First-principles data

compound, case, theory, remark, E_a from the adsorbed state [eV], relative energy of the transition state (zero = separated reactants) [eV], reverse barrier from the adsorbed products [eV], "overall activation energy, largest rise from any state to a later one, with desorption included [eV]"
α-cristobalite SiO2(101) terminated by 4.9 non-geminal single silanol groups per nm², "reaction O-V(NMe2)3* + H2O + H2O → O-V(NMe2)2(OH)* + HNMe2 + H2O (co-reactant's ligand exchange; following O-H* + V(NMe2)4 → O-V(NMe2)3* + HNMe2; the grafted V is bonded to one O of the surface), periodic surface cell, 1.63 nm²", rev-vdW-DF2//r2SCAN+rVV10, r2SCAN+rVV10 missed its lab check on barriers; the reference surface isn't in its lowest form; the reference surface relaxed to a lower form, 0.34, -0.18, 0.81, 0.95